Calculated properties

1. VNi in P4/mmm, #123: r²SCAN lattice constant a 2.498 Å, lattice constant c 3.710 Å, density 7.865 g/cm³, mean distance to the nearest neighbour 2.498 Å
2. YVO₄ in I4₁/amd, #141, -4.5% biaxial strain in the (001) plane: PBEsol+U energy relative to the unstrained cell 47.90 meV/atom, mean in-plane stress, positive in tension -13.88 GPa